{"formula": "surface-bound CH3C(C)N on aluminum-terminated Al3Ta(110)", "xc": "optB88-vdW//rev-vdW-DF2", "remark": "the same calculation in rev-vdW-DF2 missed its lab check", "formation energy (against CH4(g), NH3(g) and H2(g)) [eV]": 2.78}
{"formula": "amorphous SiO2 with one OH group per six Si atoms (Si36O75H6 model)", "case": "reaction Si-OH + H2O → Si-OH + H2O of one molecule with one Si-OH bond, at one 1.62 Å bond selected for low product energy, attacked Si coordinated by 4 O, leaving O by 1 H and 1 Si, Si–O–H angle 116°", "xc": "r²SCAN+rVV10", "remark": "this method missed its lab check on reaction energies; the glass is a bond-switching model; an exchange, so it measures only a rearrangement of the glass", "reaction energy (from the free gas and the empty glass, with the by-product removed to the gas, negative if favourable) [eV]": -0.05}